Simulation summary

compound	space group	case	method	remark	result
K2PbZnF6	Fm-3m, cubic	-	GGA-PBEsol	-	lowest optical-branch frequency at the BZ center (negative for an imaginary mode) -95.71 cm^-1; average high-frequency dielectric constant 2.615; n_avg (long-wavelength limit, mean over directions) 1.617; n_e − n_o 0.000
GaAlB2N4	R3m, rhombohedral	-	PET-OMAD-S (machine-learned potential)	-	lowest optical-branch frequency at the BZ center (negative for an imaginary mode) 117.8 cm^-1; average lattice thermal conductivity at 300 K 36.09 W/m·K; phonon thermal conductivity κ_ph in the plane normal to c at 300 K 44.40 W/m·K; isotopically pure lattice thermal conductivity κ_pure at 300 K, averaged over x, y and z 37.56 W/m·K
hexagonal NbB2	-	-	MACE-MPA-0 (machine-learned potential)	-	atomic volume 9.5 Å^3/atom
Sc2Ir3Ga	R-3m, rhombohedral	in the unit cell of Y2Ir3Ga	HSE06	-	computed electronic band gap 0.00 eV
Na3BiS4	I-42m, tetragonal	-	GGA-PBEsol	-	formation energy from the elements -0.61 eV atom⁻¹
NbZrW	Imma	on the lattice of NbVW	HSE06	-	electronic density of states near the Fermi level (within about 0.2 eV) 0.590 states/eV per atom
Al6NP5	Pmm2, orthorhombic	-	GGA-PBEsol	-	G_VRH 49.77 GPa; E_Hill 127.0 GPa; Poisson's ratio (Voigt–Reuss–Hill average) 0.276; H_V (empirical estimate) 7.516 GPa; polycrystalline longitudinal sound velocity 8.043 km/s
KRb3Pd2H4	Amm2, orthorhombic	-2.4% [010] uniaxial strain, lateral dimensions fixed	HSE06	-	computed minimum direct band gap 1.899 eV; strain-induced change in total energy 1.490 meV per atom; σ (uniaxial, tension positive) -0.875 GPa
Pb3CdSSe3	Imm2, orthorhombic	-	r2SCAN+rVV10	-	effective mass of electrons 0.42 mₑ
TiFe2In	Fm-3m, cubic	-	GGA-PBEsol	-	magnetic moment 0.23 μ_B/atom
MgGa2As2O7	R32, rhombohedral	-	TASK	-	hole eff. mass (directional harmonic avg.) 2.606 mₑ
Rb3TlCl4	I4/mmm, tetragonal	(100) in-plane biaxial strain of -1.5%	DD-RSH-CAM	-	computed electronic band gap 6.41 eV
Nb4SiCN2	Pmm2, orthorhombic	-	PET-OMat-S (machine-learned potential)	-	atomic volume 12.8 Å^3/atom
CdY2Ag	P4/mmm, tetragonal	(001) in-plane biaxial strain of +1.2%	mBEEF	-	atomic volume 25.4 Å^3/atom
RbKAu2SeS	Amm2, orthorhombic	(001) in-plane biaxial strain of -1%	SCAN+rVV10	-	computed electronic band gap 2.11 eV
Ti3GaC	Pm-3m	-	GGA-PBEsol	-	incompressibility 166 GPa
VAlO2	R-3m	-	RPA@r2SCAN	doubtful: the cells may be in different spin or electronic states, so their differences needn't come from the stated change	formation energy from the elements -2.08 eV atom⁻¹
ZrFe4Au	F-43m	-	r²SCAN	-	magnetic moment 1.53 μ_B/atom
ordered BaS0.25Se0.75	P4/mmm, tetragonal	-	LDA	-	incompressibility 46 GPa
ordered Mg0.25Hg0.75O	Cmmm, orthorhombic	-	EV93	-	electronic density of states near the Fermi level (within about 0.2 eV) 0.117 states/eV per atom
CaAl2Se4	I422	-	r²SCAN	without LO-TO splitting	highest-frequency Γ mode without LO–TO splitting 427 cm^-1
V3C	Cmcm	-	r²SCAN	-	atomic volume 10.7 Å^3/atom
GeSi3	R3m	+0.8% biaxial strain in the (0001) plane	GLLB-SC	-	computed minimum direct band gap 1.494 eV
AlBAs2	R3m, rhombohedral	under 10 GPa	PBE0	-	computed electronic band gap 1.61 eV
BeGePAs	I212121	-	r²SCAN	-	atomic volume 18.6 Å^3/atom
TaNbAsN	Pmm2	-	r²SCAN	-	electronic density of states near the Fermi level (within about 0.2 eV) 0.093 states/eV per atom
Zr2AuAg	Cmmm	on the lattice of Zr2AuZn	r²SCAN	-	avg. NN distance r_NN 2.893 Å; mean distance d_avg of the 12 nearest atoms from the Ag site 3.004 Å
TaNi	P4/nmm, tetragonal	-	r²SCAN	-	D_calc 13.96 g cm⁻³; avg. NN distance r_NN 2.571 Å; a-axis lattice constant 3.139 Å; unit-cell edge length c 5.785 Å; mean distance d_avg of the 14 nearest atoms from the Ni site 2.785 Å
MgCd2Hg2Se5	I-4m2, tetragonal	uniaxial strain ε = -1.2% along [110]	HSE06	-	computed electronic band gap 0.91 eV
L12 CrPd3	-	-	PBEsol+DMFT	not the ground state	largest long-lived d-shell local moment in the paramagnetic state 4.288 μB; max. d-shell μ_inst 4.383 μB
Mo3S3Se2Te	Cm, monoclinic	(001) in-plane biaxial strain of -1.5%	MACE-MPA-0+D3(BJ) (machine-learned potential)	-	atomic volume 19.4 Å^3/atom
Ta3NbCo4Ge4	P-43m, cubic	uniaxial strain ε = -0.5% along [110]	HSE06	-	computed electronic band gap 1.74 eV